First-principles data

compound  case  functional  remark  result
Ga dangling bond (backed by two As and one O) with Si in place of the Ga near the interface of Al2O3 on Ga-terminated GaAs(001)  distance into GaAs from interface 1: 0.7 Å (upper cation-terminated (001) face of GaAs, Al2O3 overlayer)  r²SCAN  one site in one model; one charge is only metastable; the defect moves or rebonds away from this site; the same calculation in HSE06 missed its lab check  Fermi level position above the GaAs VBM where the stable charge state changes between +2 and +1 -0.12 eV
As_Ga near the HfO2/GaAs(110) interface  1.1 Å deep in GaAs, measured from interface 2 (lower (110) face of GaAs against HfO2), 3 As + 1 O neighbours  HISS  one site in one model; the same calculation in HSE06 missed its lab check  Fermi level position above the GaAs VBM where the stable charge state changes between +2 and 0 0.18 eV